Simulation summary

Crystal, Case, Method, Remark, ¹⁷O NMR quadrupolar coupling parameter C_Q [MHz]
low-density a-InGaZnO4 model with ρ = 5.24 g·cm⁻³, "O atom (bonded to 1 Ga and 3 Zn at 1.79 to 2.09 Å), quenched sample no. 8, free of defects", HSE06 on r2SCAN geometries, such values missed their lab check; a learned potential made the glass, -3.20